| compound | case | functional | remark | ⁶⁷Zn NMR quadrupolar coupling parameter C_Q [MHz] |
|---|---|---|---|---|
| amorphous InGaZnO₄ quenched at 270 K/ps | Zn atom (bonded to 4 O; 2.78 Å from the defect) at interstitial H (charge +1; as a hydroxyl; nearest metals In at 2.7 Å, Zn at 2.8 Å, In at 2.8 Å, In at 3.1 Å and In at 3.1 Å) | HSE06 on r2SCAN geometries | such values missed their lab check; a learned potential made the glass; includes a lasting rearrangement of the glass | 25.7 |